SmCo2P2 (I4/mmm), -1.6% uniaxial strain along [001] / DFT-PBEsol / mean ε_trans 0.407 %
WTiSn2Se8 (C2/m) / PET-OMat-S (machine-learned potential) / formation enthalpy -0.5 eV per atom